Crystal	Space group	Method	Remark	Enthalpy of mixing ΔH_mix from the Pm-3m end members CoIn4 and CoMg4 [meV per atom]
CoMg3In	P4/mmm	GGA-PBEsol	doubtful: the cell and its end members may not have kept one structure	-67.29